formula; symmetry; method; V/N [A^3/atom]
hexagonal Mo1 Ru1; P-6m2; DFT (PBEsol); 14